Calculated properties

SmGeO [R-3m, #166], (10-11) facet
functional: r²SCAN
γ_surf: 0.99 J m⁻²

MnCo6Al5 [Cmmm, #65], (010) facet
functional: r²SCAN
γ_surf: 2.11 J m⁻²

BiInO4 [P2/c, #13], (110) facet
functional: r²SCAN+rVV10
γ_surf: 1.17 J m⁻²

RuCuBe2 [P4/mmm, #123], (211) facet
functional: r²SCAN
γ_surf: 2.78 J m⁻²